DFT results

| crystal | space group | case | method | remark | result |
|---|---|---|---|---|---|
| diamond-cubic Ge | Fd-3m | As on Ge's site next to B on Ge's site, in its lowest form at each charge | DD-r²SCAN | - | defect relaxation volume for q = 0 -21.1 Å3; dE_f/dε for biaxial strain in the (001) plane, tension positive, q = 0 127 meV/%; rate of change of the formation energy with uniaxial-stress tensile strain along [110], q = 0, lowest value over orientations 61 meV/%; strain derivative of the defect formation energy for uniaxial stress along [110] (tensile strain positive), charge state 0, maximum over defect orientations 63 meV/% |
| β-Ga2O3 (C2/m) with Cl on 5.56% of the O sites (3.2×10²¹ cm⁻³) | - | periodic array of neutral dopants, site beside 3 Ga (1 of them tetrahedral), at the undoped r2SCAN lattice, no spin-orbit coupling | r2SCAN | not checked against measurements | Fermi velocity relative to that of the undoped band, corrected for supercell zone folding 0.94; Bloch character of the unfolded band at the Fermi energy 86 %; Cl character of the band at the Fermi surface 2.6 %; contribution of the replaced host atom to the band at the Fermi surface before doping 3.3 % |
| short-circuited TiB₂(0001)/GaN(0001)/TiB₂(0001) capacitor with a wurtzite film and Ti-terminated electrodes | - | 8 cation planes thick, AlB2-type TiB2 strained to fit the film, abrupt single-domain model, planes counted from the interface that the polarization points away from | r²SCAN+rVV10 | not checked against measurements; the electrode is strained by up to 5.2% | N(EF) in cation plane 7 0.0030 per eV per cation; N(EF) in cation plane 8 0.0050 per eV per cation |
| bare W(110) | - | H2O adsorbed on a full inhibitor layer of (dimethylamino)trimethylsilane (bound by SiMe3(NMe2) → SiC5H14N* + ½ H2; 2.0 per nm²), 1.48 nm² cell, gas at 10 Pa | transition-state theory on optB88-vdW//r²SCAN+rVV10 | r2SCAN+rVV10 missed its lab check on layers' densities and losses | log10 of the equilibrium fractional coverage by the intact molecule at 250 °C, ignoring reactions -9.1 |
| N_O in amorphous In-Ga-Zn-O (In:Ga:Zn = 3:1:1) | - | at an O site originally bonded to Zn at 1.92 Å, In at 2.06 Å, In at 2.08 Å | HSE06 | a learned potential made the glass; not checked against measurements, and a related check on crystals missed; a single hole may be bound too weakly; one site in one model | (+1/0) level's depth below the conduction band minimum 0.71 eV; (0/-1) level's depth below the conduction band minimum 0.59 eV; (+1/0) level relative to the valence band maximum 1.44 eV; (0/-1) level relative to the valence band maximum 1.56 eV |
| aqueous HF + H₃O⁺ etch step on SiN_x (cage cluster Si₄(NH)₆, Si-N bond broken at corner Si(NH₂)-NH, other corners H-passivated) | - | 3 further explicit waters, etchant at 1 mol/L, its parts already together, direct path with no adduct | PBE0-D3(BJ)/SMD//B3LYP-D4 | this method missed its lab check; ωB97M-V's Si-N barriers are far below those from measured etch rates | overall free-energy barrier ΔG‡ (25 °C, largest climb from the reactants or any earlier minimum) 20.0 kJ mol⁻¹; log10 of the per-bond transition state theory rate in s⁻¹ at 25 °C with 1 M preformed etchant complex 9.3 |
| RhSi | Pnma | - | RPBE on rescaled r²SCAN geometries | not checked against measurements | ballistic conductance per cross-sectional area of the bulk crystal for [100] transport at 300 K 0.116 ×10¹⁵ S/m² |
| vapor-phase elimination of atomic F from CHF₂I to give CHFI | - | - | r²SCAN-D4//ωB97X-D3(BJ) | not checked against measurements | ΔE_diss(0 K) 4.84 eV |
| gas-phase dissociative ionization e⁻ + AlMe(OEt) → AlMe⁺ + OEt + 2 e⁻ | - | - | B2GP-PLYP-D3(BJ)//ωB97X-D3(BJ) | not checked against measurements; a structure keeps a stray imaginary mode | thermochemical threshold at 0 K 11.09 eV |
| splitting of chemisorbed N(CH₃)₂ into adsorbed CH₃NCH₂ and a hydrogen adatom on Al-terminated Al₃Ta(110) | - | - | r²SCAN+rVV10//rev-vdW-DF2 | not checked against measurements | ΔE_rxn (species adsorbed separately) 1.06 eV |
| β-silicon nitride | P6₃/m | point defect Mn_Si, charge 0, spin 3/2, about Cs symmetry, nucleus: Si with 4 N at 1.69 to 1.74 Å, 2.97 Å from the atom with the most spin, mean of 2 alike | HSE06 | the isotropic part lacks core polarization | smallest-magnitude principal value of the ²⁹Si hyperfine tensor -6.06 MHz; ²⁹Si A-tensor principal component of second-largest magnitude -6.75 MHz; largest-magnitude principal value of the ²⁹Si hyperfine tensor -8.59 MHz |
| gas-phase dissociation RuMeCl3 → RuMeCl2 + Cl | - | - | B2GP-PLYP-D3(BJ)//ωB97X-D3(BJ) | not checked against measurements; a ground state's spin is unsure | ΔE_diss(0 K) 2.72 eV |
| Si-H oxidation in SiH(GeH₃)₂-H (SiGe model cluster) by CH3COOOH(aq) | - | 3 further explicit waters, etchant at 1 mol/L, one-step oxidation | B3LYP-D4/C-PCM | this method missed its lab check; B3LYP-D4 and ωB97M-V disagree, so the saddle may be misplaced | Gibbs free energy increase at 25 °C between the two points that define the ωB97M-V barrier 103.0 kJ mol⁻¹ |
| hydroxylated (111) surface of MgO with a bridging OH coverage of 13.1 nm⁻² | - | surface O atom (bonded to 3 Mg, and to Mg of the adsorbate; level with the adsorbate-free surface's top heavy atom) beside the adsorbed product of the step O-H* + MgCp2 → O-Mg(C5H5)* + CpH, coverage 1.09 per nm² | r²SCAN ΔSCF on r²SCAN+rVV10 geometries | its lab check passed, but had no case like this; the product may have lower forms | O 1s binding energy (referenced to the vacuum level of the adsorbate-free surface, calibrated to one measured line) 531.25 eV; O 1s CLS relative to the substrate component -0.98 eV; ΔBE_initial(O 1s) vs. substrate peak -1.06 eV; final-state component of the O 1s CLS (referenced to the substrate line) 0.08 eV |
| stepped silicon (001)-(2×1) surface, rebonded SB edge structure, all other surface sites capped by H | - | reaction Ge2H6(g) → GeH3* + GeH3* (dissociative adsorption) at the two atoms of the upper terrace's last dimer (bare Si and bare Si), 4.73 nm² cell | rev-vdW-DF2//r²SCAN+rVV10 | r2SCAN+rVV10 missed its lab check on barriers; other bonds change too; the product isn't quite the equation's | reverse barrier height Eb,rev 1.31 eV |
| the fcc Cu(111) / 4 atomic planes of hcp Ru(0001) / fcc Cu(111) junction | - | listed from the bottom up, matched at 13:12:13 surface cells, strained by up to 1.8%, each crystal's close-packed rows turned from the last one's by 16° then 16°, the two leads aligned | RPBE | the same calculation in r2SCAN missed its lab check; an idealized interface | work of adhesion between the Ru and the upper Cu 2.54 J/m^2 |
| zinc-blende boron nitride | - | point defect Oᵢ | r2SCAN | the spin is unsure; a lower state may be missing | number of unpaired electrons in the +1 charge state 1; number of unpaired electrons in the 0 charge state 0.0; number of unpaired electrons in the -2 charge state 0.0; local magnetic moment on the O atom in charge state +1, within its PAW sphere 0.04 Bohr magnetons |
| the gas-phase reaction TaCl3(NH2)2 → TaCl2(NH2)2 + Cl | - | - | a collision-limit estimate on PBE0-D3(BJ) | not checked against measurements | upper bound on log10(k∞/s⁻¹) at 200 °C -25.4; upper bound on log10(k∞/s⁻¹) at 300 °C -17.9; upper bound on log10(k∞/s⁻¹) at 400 °C -12.7 |
| 4H-SiC | P63mc | O on C's site next to a vacancy of Si, on the hexagonal site of C and the quasi-cubic site of Si, net spin 1 μB at charge -1 and 0 μB at charge -2 | HSE06 | such values missed their lab check | Franck–Condon relaxation energy in charge state -1 after a vertical transition from charge state -2 0.35 eV; Huang-Rhys parameter for charge state -1, from the relaxed geometry of charge state -2 4.9; ħΩ (charge -1, -1/-2 configuration coordinate) 64 meV; Franck–Condon relaxation energy in charge state -2 after a vertical transition from charge state -1 0.40 eV; Huang-Rhys parameter for charge state -2, from the relaxed geometry of charge state -1 5.2; ħΩ (charge -2, -1/-2 configuration coordinate) 69 meV |
| polar Pca2₁ HfO₂ with cation-site Nb and anion-site N fractions of 6.25% and 3.12% respectively | - | stress-free, one quasi-random Hf30Nb2O62N2 cell, uniform polarization reversal with the polar and spacer layers swapping roles | PBEsol | not checked against measurements | switching barrier Eb 81.6 meV per formula unit; ΔE(reversed − initial), same dopant site occupancy 2.9 meV per formula unit; Ps along c (ΔP/2) 55.4 μC/cm² |
| hydroxyl-terminated wurtzite ZnO(0001) with bridging OH at a surface density of 5.6 nm⁻² | - | Cl atom (in Cl3Hf; bonded to Hf, and to Zn of the surface; one of 2 alike) of the adsorbed product of the step O-H* + HfCl4 → O-HfCl3* + HCl, coverage 0.92 per nm² | r²SCAN+rVV10 | the slab has an unscreened polarization field; the product may have lower forms | Cl-Hf bond distance 2.61 Å; adsorbate–substrate bond distance d(Cl–Zn) 2.36 Å; Δz above the uppermost heavy atom of the adsorbate-free surface 1.1 Å |
| amorphous In-Ga-Zn-O (In:Ga:Zn = 2:2:1) | - | In atom (bonded to 5 O; to 6 O without the defect; 3.43 Å from the defect) at interstitial H (charge -1; as H on metal; nearest metals In at 1.9 Å, In at 2.0 Å, In at 2.8 Å, In at 3.1 Å and In at 3.4 Å) | r2SCAN | such values missed their lab check, which had only other elements; a learned potential made the glass; usually not the lowest form at this charge; the sign means little, as η is near 1 | ¹¹⁵In quadrupolar coupling constant C_Q -253 MHz; quadrupole asymmetry parameter η 0.99 |
| Cr + In system (two neutral atoms in free space) | - | lowest electronic state found, spin-unrestricted | scalar-relativistic PBE0 | unlike r2SCAN's | N↑ − N↓ at 0.25 Å separation 3; N↑ − N↓ at 0.3 Å separation 1 |
| amorphous InGaO_x (In/Ga = 3/1) | - | O atom (bonded to 4 In; 3.84 Å from the defect) at interstitial H (charge -1; as a hydroxyl; nearest metals In at 2.4 Å, In at 2.5 Å, In at 2.6 Å, Ga at 2.9 Å and In at 2.9 Å) | r2SCAN | not checked against measurements; a learned potential made the glass; it may ionize in a larger cell; metals trap two of the electrons, and in HSE06 such forms are almost never as stable as charge +1; without the cell's charged background, about 0.2 eV higher per unit of positive charge; with the core hole its sign may differ | initial-state O 1s binding energy relative to the average for oxygen in the defect-free film -0.29 eV; initial-state O 1s core-level binding energy shift relative to the same atom in the defect-free structure -0.06 eV |
| α-cristobalite SiO2(101) with 4.9 single silanols per nm² | - | reaction O-GaEt2* → O-GaHEt* + CH2=CH2 (β-hydride elimination; following O-H* + GaEt3 → O-GaEt2* + C2H6; the grafted Ga is bonded to one O and one OH of the surface), 1.63 nm² cell | r²SCAN+rVV10 | - | ΔZPE‡ -0.15 eV; ZPE correction to the reaction energy, with separated products as the final state -0.23 eV |
| adsorbed SiO on Ni/Si-terminated NiSi(111) | - | - | optB88-vdW//rev-vdW-DF2 | the same calculation in rev-vdW-DF2 missed its lab check | surface binding energy of the adsorbate, Eb (negative if bound) -2.93 eV; reaction energy to form it from the gases H₂O, SiH₄ and H₂ -1.70 eV |
| SiBrN(CH₃)₂ on Si-terminated tetragonal MoSi₂(112) | - | - | rev-vdW-DF2 | - | minimum bond length from adsorbed-species nitrogen to surface silicon 1.98 Å; d_min(Si_ads-Si_surf) 2.30 Å; minimum bond length from adsorbed-species silicon to surface molybdenum 2.44 Å; longest C-N bond length in the adsorbate 1.49 Å; length of the N–Si bond in the adsorbed state 1.88 Å; length of the Si–Br bond in the adsorbed state 2.27 Å |
| (111) face of Hf₀.₅Zr₀.₅O₂ in the monoclinic P21/c phase | - | with water at a chemical potential of -1.0 eV from a free molecule's energy at 0 K, lowest termination found | r²SCAN+rVV10 | this method missed its lab check | surface energy 1.10 J/m² |
| reaction Al(iPr-amd)Cl* → Al(iPr-amd)* + Cl* on Al/Co-terminated CoAl(110) | - | iPr-amd: N,N'-diisopropylacetamidinate | r²SCAN+rVV10//rev-vdW-DF2 | this method puts whole depositions too far uphill; the program warned about an electronic state; the slab's lower magnetic state isn't used | ΔE_rxn (species adsorbed separately) -0.20 eV |
| the first transition state in the aqueous cleavage of the Si-N bond of SiF3-NHSiH3 (a cluster model of silicon nitride) by HF with H3O⁺ | - | 3 further explicit waters, etchant at 1 mol/L, its parts already together, associative path; at this point: Si-F forms and H transfer | ωB97M-V/SMD//B3LYP-D4 | the vibrations don't confirm a saddle | bond order (Wiberg) of the Si–N linkage to the departing fragment 0.86; net atomic charge of the silicon centre from intrinsic atomic orbitals 2.06 e; IAO-derived partial atomic charge on the N being displaced -1.21 e; WBI of the forming Si–F bond 0.06 |
| Σ59 (3 3 10)[1-10] symmetric tilt grain boundary in bcc Ta | - | - | LAK + Landauer transport | the same calculation in r2SCAN missed its lab check; may include another fault beside the boundary; may depend on the cell's size | areal resistance 1.10 fΩ m²; 1 − T̄ (T̄ = mean electron transmission probability) 64.6 %; G/A (Landauer) 0.5888 ×10¹⁵ S/m² |
| reaction Cu(acac)2* → Cu(acac)* + acac* on Al-terminated θ-CuAl2(001) | - | acac: acetylacetonate | optB88-vdW//rev-vdW-DF2 | the same calculation in rev-vdW-DF2 missed its lab check; a bond is so stretched that an adsorbate may be little more than its pieces; the saddle has no imaginary mode on a rigid slab; the surface itself rearranges; it probably has a faster way to split | activation energy from the adsorbed reactant 0.20 eV |